1. BaN6 (space group P2_1/m): r2SCAN+rVV10 magnetic moment 0.0 μB per atom
2. Fe5DyB2 (space group Immm), (112)-oriented surface: r2SCAN surface energy 2.4 J/m²
3. Mo4Lu2O15 (space group P2_1/c): G0W0@r2SCAN, before the exciton computed band gap by G0W0, before the exciton 5.66 eV
4. LaZnC (space group C2/m): PBEsol phonon-limited resistivity at 300 K 68 μΩ cm
5. Cu3Pd4 (space group C2/m), (40-1)-oriented surface: r2SCAN surface energy 1.6 J/m²
6. BaHf(PO4)2 (space group C2/m): HSE06 volume 15 Å³ per atom
7. BeZn3Te4 (space group I-42m), temperature: 900, bands: hse06, carriers: holes, doping: 19: AMSET without the carriers' screening of phonons (r2SCAN's bands fitted to HSE06's, with spin-orbit coupling) Seebeck coefficient with 10¹⁹ holes per cm³ at 900 K by AMSET 414 μV/K, peak power factor with holes at 900 K by AMSET 19.7 μW/(cm K²), peak power factor with holes at 900 K by AMSET along the best axis 19.9 μW/(cm K²), ratio of the best axis's peak power factor with holes at 900 K by AMSET to the worst axis's at that doping 1.0, peak figure of merit with holes at 900 K for an assumed lattice 0.98
8. PdScSi (space group Pnma): r2SCAN bulk modulus 135 GPa
9. Pd2Mn (space group Pnma): r2SCAN formation energy -0.5 eV per atom
10. NiLi4Sb2O8 (space group P2_1/c): r2SCAN+U (remark: the magnetic order is undecided) magnetic moment 0.1 μB per atom
11. Ca3Sb2O (space group Cmcm): r2SCAN+rVV10 contrast of the reflectance between polarisations at 633 nm 83 points, mean ε2 of the transitions between bands from 800 to 2500 nm 1.4, mean absorption of a small sphere in water from 700 to 1350 nm 12.2 μm² per μm³, mean absorption of a small sphere in water from 400 to 700 nm 22.6 μm² per μm³
12. AlFeMn (space group P4/nmm): r2SCAN+rVV10 formation energy -0.2 eV per atom
13. rhombohedral Ni3C, (10-14)-oriented surface, without spin polarization: PBEsol surface energy 2.3 J/m²
14. GaCuTeS (space group Cc), temperature: 300, mass of: Ga, mass: 27.0: Boltzmann equation in r2SCAN, with Ga's mass set to 27 mean lattice thermal conductivity at 300 K by the Boltzmann equation in r2SCAN, with one element's mass changed 7.02 W/(m K), lattice thermal conductivity in its best direction at 300 K by the Boltzmann equation in r2SCAN, with one element's mass changed 7.99 W/(m K), lattice thermal conductivity in its worst direction at 300 K by the Boltzmann equation in r2SCAN, with one element's mass changed 5.96 W/(m K), ratio of the best direction's lattice thermal conductivity to the worst's at 300 K by the Boltzmann equation in r2SCAN, with one element's mass changed 1.34, mean lattice thermal conductivity with one isotope of each element at 300 K by the Boltzmann equation in r2SCAN, with one element's mass changed 7.11 W/(m K), mean width of the phonons, as a share of their frequency, at 300 K by the Boltzmann equation in r2SCAN, with one element's mass changed 2.01 %
15. Sn3K2O7 (space group Pnma): r2SCAN bulk modulus 96 GPa
16. defect chalcopyrite CdGa2S4 (space group I-4): r2SCAN shear modulus 23 GPa, Young's modulus 59 GPa
17. InTa2Ti2 (space group I4/mmm), wavelength: 555, thickness: 200: PBEsol, from the optical spectrum plasma energy of the free electrons 4.51 eV
18. SnGe4Te4Se (space group R3m): HSE06+D3 computed band gap 0.7 eV
19. delafossite AlAuO2 (space group R-3m): a photodiode's simulation (drift-diffusion, with HSE06's gap and AMSET on r2SCAN's bands) photodiode bandwidth 7.16 GHz, bandwidth-efficiency product 7.16 GHz, saturation current density 334.1 A/cm², quantum efficiency at 355 nm 100 %
20. InGeS (space group R-3m): r2SCAN+rVV10 shear modulus 23 GPa, Young's modulus 57 GPa
21. RhLaTeO6 (space group P-31c), temperature: 600, carriers: electrons, doping: 19: r2SCAN ratio of the best axis's peak power factor with electrons at 600 K by AMSET to the worst axis's at that doping 4.1, peak figure of merit with electrons at 600 K for an assumed lattice 0.11, electrons' deformation potential 4.3 eV, electronic permittivity, as AMSET was given it 4.6
22. tetragonal BaO2: DD-r2SCANH with spin-orbit coupling excess of the least direct gap over the band gap by DD-r2SCANH 0.00 eV
23. AlGe2Sb (space group I-42d): r2SCAN+rVV10 rise of the highest Raman-active line for 1% of linear compression 13.8 cm⁻¹
24. ZnCd3Se4 (space group P-43m): AMSET without the carriers' screening of phonons (r2SCAN's bands fitted to HSE06's, with spin-orbit coupling) mobility of electrons at 900 K by AMSET 98 cm²/(V s), peak power factor with electrons at 900 K by AMSET 4.6 μW/(cm K²), Seebeck coefficient with 10¹⁹ electrons per cm³ at 900 K by AMSET -186 μV/K, peak figure of merit with electrons at 900 K for an assumed lattice 0.33, mobility of electrons at 900 K by AMSET along the second-best axis 98 cm²/(V s), rate at which polar phonons scatter electrons in the pure crystal at 900 K 118.7 per ps
25. Ga3Zr2 (space group Fdd2), (011)-oriented surface: r2SCAN+rVV10 surface energy 2.1 J/m²
26. Ti5Al2N3 (space group R-3m): r2SCAN resistivity at 300 K of a square wire 8 nm wide in r2SCAN, with any correction for spin-orbit coupling 51.7 μΩ cm, Drude lifetime of the electrons at 300 K in r2SCAN, with any correction for spin-orbit coupling 13.3 fs, phonon-limited resistivity at 77 K by Ziman's formula in r2SCAN, with any correction for spin-orbit coupling 2.35 μΩ cm, plasma energy in r2SCAN 2.93 eV, rise of the phonon-limited resistivity with temperature at 300 K in r2SCAN, with any correction for spin-orbit coupling 0.467 % per K, ratio of the highest to the lowest resistivity by direction in r2SCAN, with any correction for spin-orbit coupling 2.04
27. Rb2Se2O5 (space group C222_1): HSE06+D3 magnetic moment 0.0 μB per atom
28. kesterite ZnAg2SiS4: r2SCAN+rVV10 lattice thermal conductivity along a at 300 K by the Boltzmann equation in r2SCAN 0.77 W/(m K), lattice thermal conductivity along b at 300 K by the Boltzmann equation in r2SCAN 0.77 W/(m K), lattice thermal conductivity along c at 300 K by the Boltzmann equation in r2SCAN 0.49 W/(m K), free path beyond which half of the heat is carried at 300 K by the Boltzmann equation in r2SCAN 4.4 nm, mean lattice thermal conductivity with one isotope of each element at 300 K by the Boltzmann equation in r2SCAN 0.68 W/(m K), share of the heat-carrying phonons' scattering that is by four-phonon collisions at 300 K by the Boltzmann equation in r2SCAN 33.9 %
29. ZnMg3S4 (space group Pmn2_1): HSE06 computed band gap 4.3 eV
30. InAsS4 (space group I-4): HSE06 computed least direct gap 3.31 eV, computed band gap with spin-orbit coupling 2.93 eV
31. Mg2Ge3O8 (space group C2/m): r2SCAN with the gap of HSE06, with independent particles highest principal refractive index at 532 nm 1.82
32. Y2CaTe4 (space group P2/m): HSE06, of the electrons alone, at long wavelengths birefringence 0.267, refractive index 2.613